DFT results

According to transition-state theory on r2SCAN-D4//PBE0-D3(BJ), the gas-phase reaction WO2Cl2 + H2 → WO2HCl + HCl (remark: not checked against measurements) has a log10(k_obs/s⁻¹) under pseudo-first-order conditions, 100 Pa co-reactant, 200 °C of -11.6, a log10(k_obs/s⁻¹) under pseudo-first-order conditions, 100 Pa co-reactant, 300 °C of -8.9 and a log10(k_obs/s⁻¹) under pseudo-first-order conditions, 100 Pa co-reactant, 400 °C of -7.0.
At the B2GP-PLYP-D3(BJ)//ωB97X-D3(BJ) level, electron-attachment-induced NH3 loss from gas-phase Pt(CO)3(NH3) giving Pt(CO)3⁻ (remark: not checked against measurements) shows a thermochemical threshold E_th(0 K) of -1.05 eV.
According to ωB97M(2)//PBE0-D3(BJ), the gas-phase reaction NH2CH2CH2NH2 → CH2CHNH2 + NH3 (remark: not checked against measurements) has a heat of reaction, ΔH, at 298 K of 32.3 kJ mol⁻¹.
At the PBE0-D3(BJ)/SMD//B3LYP-D4 level, the Ge(OH)3-GeH3 + HF reaction in water (Ge-Ge cleavage, Ge cluster model) (extra explicit waters: 3, etchant: 1 M, mechanism: associative) (remark: this method missed its lab check) shows a ΔG_RC relative to isolated reactants (T = 25 °C) of 15.8 kJ mol⁻¹, a free energy of intermediate 1 (adduct) at 25 °C with respect to the separated reactants of 48.8 kJ mol⁻¹, a relative free energy of the bond-cleaved second intermediate bearing a new group on its center (25 °C, sum of isolated reactants set to zero) of 149.0 kJ mol⁻¹ and a ΔG_PC relative to isolated reactants (T = 25 °C) of 29.4 kJ mol⁻¹.
According to r2SCAN+rVV10, the band of the antisymmetric deformation of CH3 bonded to O (6 modes per cell) at the reacting site after the step O-H* + Hf(OMe)4 → O-Hf(OMe)3* + MeOH on low-cristobalite SiO2(101) (single-silanol coverage: 4.9 nm⁻²) (1.6 nm² supercell) (remark: such values missed their lab check in r2SCAN+rVV10; the product may have lower forms) has a harmonic wavenumber of the lowest mode in the band of 1483 cm-1 and a highest harmonic normal-mode frequency within the band of 1491 cm-1.
According to LAK, face-centered cubic K (structure optimized with r2SCAN) has a mean Fermi velocity v_F of 8.68 ×10⁵ m/s.
According to PBEsol on HSE06 geometries, the V_C-V_Si complex in 4H-SiC in P63mc, No. 186 (4H polytype, charge -3, spin 1/2, on the hexagonal site of C and the quasi-cubic site of Si, about Cs symmetry, nucleus: Si with 4 C at 1.88 Å, 3.06 Å from the atom with the most spin, mean of 2 alike) (remark: the isotropic part lacks core polarization) has a Si-29 contact hyperfine constant of -23.3 MHz and an anisotropic HF interaction constant b for ²⁹Si (defined by A∥ = a + 2b) of -1.97 MHz.
According to rev-vdW-DF2//r2SCAN+rVV10, the reaction Hf(OtBu)4 → C16H35HfO4* + H* (by C-H scission; Hf(OtBu)4 = tetrakis(tert-butoxo)hafnium) at a full inhibitor layer of butylphosphonic acid (bound by BuPO3H2 → PC4H10O3* + ½ H2; 5.4 per nm²), less one molecule per cell, on bare Cu(111) (1.48 nm² cell) (remark: not checked against measurements; a surface atom is drawn up, over an unknown barrier; from a constrained structure, not a true saddle; the inhibitors move aside, over an unknown barrier; the reference layer relaxed to a lower form) has an E_TS relative to the separated reactants of 2.93 eV, an E_a from the adsorbed state of 3.59 eV and an E_TS(inhibited) − E_TS(uninhibited), each at its best site of 2.46 eV.